Ti2Nb7Ag3Cd4 (P4/mmm) was studied in r²SCAN, where its crystallographic density Dx equals 8.62 g/cm^3, its decomposition energy (negative if stable) equals 2 meV/atom, its cohesive energy equals 4.23 eV per atom and its DOS at EF equals 0.78 per eV per atom. Cs3PO4 (Pnma) was studied in r²SCAN, where its crystallographic density Dx equals 4.69 g/cm^3, its decomposition energy (negative if stable) equals 7 meV/atom and its cohesive energy equals 4.44 eV per atom. AgGaO2 (Pna21) was studied in r²SCAN, where its crystallographic density Dx equals 6.39 g/cm^3 and its cohesive energy equals 4.18 eV per atom. Within r²SCAN, YAuC (C2/m) is found to have a crystallographic density Dx of 8.68 g/cm^3, a decomposition energy (negative if stable) of 146 meV/atom, a cohesive energy of 5.57 eV per atom and a DOS at EF of 0.33 per eV per atom. Mn3GeAs4 (I-42m) was studied in r²SCAN, where its crystallographic density Dx equals 4.72 g/cm^3, its decomposition energy (negative if stable) equals 176 meV/atom, its cohesive energy equals 3.30 eV per atom and its DOS at EF equals 0.25 per eV per atom. Within r²SCAN, La2O2(O2) (Immm) is found to have a crystallographic density Dx of 5.73 g/cm^3, a decomposition energy (negative if stable) of 78 meV/atom and a cohesive energy of 6.27 eV per atom. ordered HfTe0.75Se1.25 (R3m) was studied in r²SCAN, where its crystallographic density Dx equals 7.27 g/cm^3, its decomposition energy (negative if stable) equals 32 meV/atom and its DOS at EF equals 0.01 per eV per atom. Experimentally, OsSb2 (Pnnm) has a density of 11.45 g/cm³ (loellingite). OsSb2 (Pnnm) was studied in r²SCAN, where its crystallographic density Dx equals 11.07 g/cm^3, its decomposition energy (negative if stable) equals -61 meV/atom and its cohesive energy equals 4.46 eV per atom. Experiment gives NiP2 (C2/c) a density of 4.62 g/cm³. Within PBEsol, NiP2 (Pnnm) is found to have a crystallographic density Dx of 4.97 g/cm^3, a decomposition energy (negative if stable) of 6 meV/atom and a DOS at EF of 0.24 per eV per atom. Within r²SCAN, CdGeSb2Te4I2 (P-3m1) is found to have a crystallographic density Dx of 5.78 g/cm^3, a decomposition energy (negative if stable) of 15 meV/atom and a cohesive energy of 2.45 eV per atom. Mg4Cd2SeS5 (P3m1) was studied in r²SCAN, where its crystallographic density Dx equals 3.22 g/cm^3, its decomposition energy (negative if stable) equals 28 meV/atom and its cohesive energy equals 3.54 eV per atom. ScAsTe3 (C2/m) was studied in r²SCAN+rVV10, where its crystallographic density Dx equals 5.59 g/cm^3, its decomposition energy (negative if stable) equals 25 meV/atom and its cohesive energy equals 3.66 eV per atom.